Calculated properties

- SnHfS2Te2 (P-3m1, #164), ε_biax = -2% in the (0001) plane: HSE06+D3(BJ) calculated electronic band gap 0.0 eV
- chalcopyrite AgGaS2 (I-42d): SCAN0 calculated electronic band gap 3.1 eV [expt.: band gap = 2.64 eV (chalcopyrite)]
- ZrTe3 (Cmcm, #63), 4.5 GPa: HSE06+D3(BJ) calculated electronic band gap 0.0 eV [expt.: ZrTe3 (monoclinic, P21/m) at ambient pressure: band gap = 0 eV (a metal, no gap)]
- NiVAs (Pnma, #62): r2SCAN meta-GGA calculated electronic band gap 0.0 eV
- CaSbSe3 (R-3, #148), constrained to the CaSbS3 lattice: HSE06+D3(BJ) calculated electronic band gap 1.9 eV
- Pt2TaSe3Te3 (Cm, #8), 4 GPa: r2SCAN meta-GGA calculated electronic band gap 0.0 eV
- ordered GeSe0.6Te0.4 (C2/m, #12), 1.5 GPa: HSE06 hybrid DFT calculated electronic band gap 0.4 eV
- ZrCoSi (Pnma): HISS calculated electronic band gap 0.0 eV
- 6H-Ta2SrBa3O9, under biaxial strain of +2.4% in the (0001) plane, other dimensions fixed: GGA-PBEsol calculated electronic band gap 4.0 eV
- NiTi (P31m): DFT-LDA calculated electronic band gap 0.0 eV [expt.: NiTi (phase not stated): band gap = 0 eV (metallic, no gap)]
- Au3CuNi2Pt6Rh4 (P1, #1): HISS calculated electronic band gap 0.0 eV
- TeS (P1), at 1.5 GPa: BLYP calculated electronic band gap 0.5 eV
- Ga4P2AsSb (P3m1, #156), ε_biax = -1.5% in the (0001) plane: r2SCANh calculated electronic band gap 0.5 eV
- Mn5B2 (C2/c, #15), uniaxial [010] strain of +1%: GGA-PBEsol calculated electronic band gap 0.0 eV
- C6H6Cl6FeO9Ru2 (P-1, #2), 0.5 GPa: HSE06 hybrid DFT calculated electronic band gap 3.2 eV
- Pb2Cd2SbPAs2 (P1, #1), constrained to the Mg2Pb2SbPAs2 lattice: r2SCAN meta-GGA calculated electronic band gap 0.0 eV
- Sn3Mg4 (Immm, #71), 1 GPa: GGA-PBEsol calculated electronic band gap 0.0 eV
- AlRbS2 (C2/c, #15): HSE06 hybrid DFT calculated electronic band gap 4.4 eV
- AlMn (Pm-3m, #221), ε_biax = +0.8% in the (001) plane: DFT-LDA calculated electronic band gap 0.0 eV
- Ni2Y2O7 (Fd-3m, #227): HISS calculated electronic band gap 2.4 eV
- Re2Mo2S7Se (P3m1, #156), 2 GPa: optB88-vdW calculated electronic band gap 0.0 eV
- AlRu3Mn4 (Immm, #71): MVS calculated electronic band gap 0.0 eV
- CaCoNiGe2 (I-4m2), -3% biaxial strain in the (001) plane, other dimensions held: PBEsol+DMFT calculated electronic band gap 0.0 eV
- RuNbLiSi (F-43m, #216): PBEsol+DMFT calculated electronic band gap 0.3 eV